Task: estimate the WC result for Pb6TeS2Se3 (Cm) (remark: doubtful: it includes the strain energy of another functional's geometry).
Answer: Pb2SSe–Pb2TeSe mixing energy (Cm endmembers as reference) 5.055 meV per atom